Simulation summary

Crystal  Symmetry  Case  Theory  Result
ZrVAg  P4/nmm, No. 129  at 7.5 GPa  LDA+SOC  DOS within ~0.2 eV of EF 0.780 states/eV per atom
ordered Tl₂Sb₀.₅P₀.₅Bi  I4̄, No. 82  -  HSE06 hybrid DFT  DOS within ~0.2 eV of EF 0.078 states/eV per atom
Ta₂Pd  I4/mmm, No. 139  -  HSE12s  DOS within ~0.2 eV of EF 0.804 states/eV per atom; mean Fermi velocity ⟨vF⟩ 4.231 10⁵ m/s
RuRh3Al4  P4/mmm  -  OFR2  DOS within ~0.2 eV of EF 0.222 states/eV per atom